crystal & symmetry & case & method & N(E) within ~0.4 eV of EF [states/eV per atom] \\
\hline
Zn2AuRu & P4/mmm, tetragonal & neutral point defect Zn(Au), 32-site supercell & optPBE-vdW & 0.405 \\